Computed values

crystal	case	method	ionisation energy [eV]
Sn2SeTe	sheet, +2.4% biaxial strain in its plane	PBEsol	4.3
SnS2	sheet	r2SCAN	7.1